First-principles data

crystal & case & theory & remark & ΔE_B(Ti 2p) relative to the same atom in the defect-free system [eV] & Ti 2p binding-energy shift excluding final-state screening, vs. the same atom with no defect [eV] & final-state (screening) contribution to the Ti 2p binding energy shift relative to the same atom in the defect-free structure [eV] \\
\hline
metal-insulator-metal stack of monoclinic (010) HfO₂ with (001) TiN electrodes and an additional oxygen dose of 3.7 × 10¹⁴ atoms/cm² & Ti atom (bonded to 2 O at 1.93 to 2.21 Å and 4 N at 2.02 to 2.25 Å; bonded to the added O; in the electrode's outer plane) at O on N's site (in the electrode's outer plane) in a stack & PBEsol ΔSCF on r2SCAN geometries & atoms' shifts narrowly missed their lab check; one small model of the interface & 0.02 & 0.09 & -0.07 \\